Simulation summary

ScRuRhSi2 (space group I-4m2) was studied in r2SCAN meta-GGA, where its states at the Fermi level per eV per atom of its element (Sc 3d) equals 0.56, its states at the Fermi level per eV per atom of its element (Ru 4d) equals 0.36, its states at the Fermi level per eV per atom of its element (Rh 4d) equals 0.20 and its states at the Fermi level per eV per atom of its element (Si 3p) equals 0.14. Hf2Pd8P (space group Immm) was studied in r2SCAN meta-GGA, where its states at the Fermi level per eV per atom of its element (Hf 5d) equals 0.30, its states at the Fermi level per eV per atom of its element (Pd 4d) equals 0.11 and its states at the Fermi level per eV per atom of its element (P 3p) equals 0.19. Within r2SCAN meta-GGA, HoMn4Al8 (space group #139) is found to have a states at the Fermi level per eV per atom of its element (Ho 5d) of 0.28, a states at the Fermi level per eV per atom of its element (Mn 3d) of 0.51 and a states at the Fermi level per eV per atom of its element (Al 3p) of 0.12. Hf3IrN (space group #63) was studied in r2SCAN meta-GGA, where its states at the Fermi level per eV per atom of its element (Hf 5d) equals 0.39, its states at the Fermi level per eV per atom of its element (Ir 5d) equals 0.42 and its states at the Fermi level per eV per atom of its element (N 2p) equals 0.039.